First-principles data

Task: estimate the PBE result for Zn4Mg3O7 [No. 160] (R3m ordered phase, 43% dissimilar pairs).
Answer: energy per atom referenced to the R3m-ordered phase with 29% unlike pairs -3.414 meV per atom

Task: estimate the PBE result for Ga3In4As7 [No. 160] (R3m ordered phase, 14% dissimilar pairs).
Answer: energy per atom referenced to the R3m-ordered phase with 29% unlike pairs -0.475 meV per atom